First-principles data

When In$_2$SnO$_5$ in Cmcm is calculated with r²SCAN, the bulk modulus is 161 GPa. We ran r2SCAN+rVV10 on AgRhS$_2$ in R3m and found that its bulk modulus is 105 GPa.